Calculated properties

K-doped SiO2 glass (12 cation % K) by r2SCAN+rVV10 (remark: a learned potential made the glass; the cells have voids; this method failed its lab check; its conductivities tend to be low) -> AF thermal conductivity at 100 K 0.417 W/m·K, AF thermal conductivity at 150 K 0.574 W/m·K, AF thermal conductivity at 200 K 0.684 W/m·K, AF thermal conductivity at 250 K 0.763 W/m·K, AF thermal conductivity at 400 K 0.905 W/m·K, AF thermal conductivity at 500 K 0.957 W/m·K
Ta-doped ZrO2 glass (19 cation % Ta) by r2SCAN+rVV10 (remark: a learned potential made the glass; this method failed its lab check; its conductivities tend to be low) -> AF thermal conductivity at 600 K 1.16 W/m·K